Calculated properties

Compound  Case  Functional  Remark  Thermodynamic threshold (T = 0 K) [eV]
the gas-phase dissociative electron attachment e⁻ + GaMe3(NH3) → GaMe2(NH3)⁻ (as loosely held pieces) + CH3  -  CCSD(T)//ωB97X-D3(BJ)  not checked against measurements  2.70
gas-phase dissociative ionization e⁻ + InMe(OH) → In(OH)⁺ + CH3 + 2 e⁻  -  ωB97M-V//ωB97X-D3(BJ)  not checked against measurements  9.76
the gas-phase ion-pair formation e⁻ + CH2ClI → CH2Cl⁺ + I⁻ + e⁻  -  ωB97M-V//ωB97X-D3(BJ)  not checked against measurements  7.77
reaction SiH3(NCO)(g) + e⁻ → SiH3(g) + NCO⁻(g)  -  ωB97M-V//ωB97X-D3(BJ)  not checked against measurements  1.50
the gas-phase dissociative electron attachment e⁻ + NbOF3 → NbF3⁻ + O  -  CCSD(T)//ωB97X-D3(BJ)  not checked against measurements; some of this molecule's thresholds have a large triples correction; a ground state's spin is unsure  6.75
reaction C2F5CH2OH(g) + e⁻ → CF3CF2CH2(g) + OH⁻(g)  parent molecule: 2,2,3,3,3-pentafluoro-1-propanol  ωB97M-V//ωB97X-D3(BJ)  not checked against measurements  2.29
gas-phase dissociative ionization e⁻ + GaMe3(OMe2) → GaMe2(OMe2)⁺ + CH3 + 2 e⁻  -  B2GP-PLYP-D3(BJ)//ωB97X-D3(BJ)  not checked against measurements  8.09
electron-induced dipolar dissociation of gaseous TeO2Br into Br⁻ and TeO2⁺  -  CCSD(T)//ωB97X-D3(BJ)  not checked against measurements; spin-contaminated  8.22